First-principles data

Task: estimate the DFT-r2SCAN result for substitutional As on the Sn site (AsSn) in rutile SnO2 (net charge +1 e) (remark: such values missed their lab check, which had only other elements).
Answer: initial-state Sn 3d core-level shift (CLS) in binding energy vs. pristine bulk, mean over 2 atoms 3.2 Å from the defect centre 0.58 eV and initial-state Sn 3d core-level shift (CLS) in binding energy vs. pristine bulk, mean over 3 atoms 3.7 Å from the defect centre 0.38 eV